First-principles data

Crystal; Space group; System; Functional; Result
Sc6Ru5Au intermetallic; Immm; -; DFT (r2SCAN); "elastic shear modulus 62.3 GPa; Young's modulus 164 GPa; Poisson's ratio 0.31; crystallographic density D_x 8.07 g/cm3; inverse volume compressibility 147 GPa; universal anisotropy 0.18"
Y2Ni3PtP4; P-4m2; -; hybrid DFT (HSE06); calculated electronic band gap 0.0 eV
VPt2Zn intermetallic; P4/mmm; -; DFT (r2SCAN); "Drude plasma energy ħΩ_p 4.15 eV; root-mean-square Fermi velocity 5.10 ×10⁵ m/s; ρ_0λ product 15.8 ×10⁻¹⁶ Ω m²; ħω_p,min 4.15 eV; maximum plasma frequency 4.16 eV; product of resistivity and electron mean free path along the most favourable axis 15.3 ×10⁻¹⁶ Ω m²"
Au2PdAl; P4/mmm; -; DFT (r2SCAN); "Au–Al nearest-neighbor distance 2.82 Å; Au–Pd nearest-neighbor distance 2.82 Å"
K4CuP2S8; P-1; -; r2SCAN+rVV10; "electron effective mass at 2° from [01−1] 9.5 mₑ; effective mass of electrons at an angle of 2° to the normal of the (100) plane 50 mₑ"
YNiPtGa; P63mc; -; DFT (r2SCAN); "4s orbital population per Ga atom (occupied states) 1.2; centre of gravity of the occupied Ga 4s states with respect to the Fermi energy -7.17 eV; 4p orbital population per Ga atom (occupied states) 2.4; centre of gravity of the occupied Ga 4p states with respect to the Fermi energy -3.34 eV"
Pd2CuSb; Fm-3m; -; DFT (r2SCAN); "Im ε_inter at ħω = 3 eV 10; Im ε_inter at ħω = 5 eV 6.3"
TlGeVI6; P312; -; r2SCAN+U+rVV10; max. atomic-sphere spin moment m_s 2.47 μB
Mg2CuGa intermetallic; Cmcm; -; DFT (r2SCAN); "Im ε_inter at ħω = 0.5 eV 75; Im ε_inter at ħω = 0.75 eV 49; Im ε_inter at ħω = 1 eV 39; Im ε_inter at ħω = 1.25 eV 46; Im ε_inter at ħω = 1.5 eV 37; Im ε_inter at ħω = 2 eV 22"
potassium bismuth neptunium sulfide K3Bi3NpS8; R-3m; 237Np Mössbauer effect; r2SCAN+rVV10; Np isomer shift δ (vs. NpAl2) -6 mm/s
BaMgZnBi2; P3m1; -; r2SCAN+rVV10; "5d-projected local density of states at the Fermi level per eV per barium atom 0.001; 3d-projected local density of states at the Fermi level per eV per zinc atom 0.00; 6s-projected local density of states at the Fermi level per eV per bismuth atom 0.00; 6p-projected local density of states at the Fermi level per eV per bismuth atom 0.012"
radium indium phosphide RaInP; Pnma; -; r2SCAN+rVV10; density of states at the Fermi energy 0.034 per eV per atom